First-principles data

Ti6Se5O in P-62m by DFT (PBEsol) (remark: doubtful: the cell and its end members may not have kept one structure) => energy of mixing from TiO and TiSe in the P-6m2 structure 167.8 meV/atom